Calculated properties

Au segregated to the coincidence interface between Mo(110) and TiN(001), solute at its lowest-energy site, one per 0.84 nm², with TiN strained -1.9% and -4.1% to fit a 12:10 surface-cell match at 26.2° rotation; r2SCAN (remark: an idealized interface, with no sites tried inside the TiN); shortest Au-N distance from the solute: 2.29 Å; shortest Au-Mo distance from the solute: 2.64 Å; shortest Au-Ti distance from the solute: 2.85 Å; Bader charge of the Au solute: -0.96 e; Voronoi volume of the Au solute: 17.7 Å³